{"formula": "InGaZnO₄ in the amorphous state", "case": "Zn atom (bonded to 4 O; to 5 O without the defect; 2.16 Å from the defect) at an O vacancy holding one H (charge +1; as H on metal; the missing O was bonded to 1 Ga and 2 Zn; nearest metals Ga at 1.7 Å, Zn at 2.2 Å, Zn at 2.3 Å, Ga at 3.2 Å and Ga at 3.4 Å)", "xc": "r2SCAN", "remark": "such values missed their lab check; a learned potential made the glass", "C_Q(⁶⁷Zn) [MHz]": 14.0, "quadrupolar asymmetry": 0.39}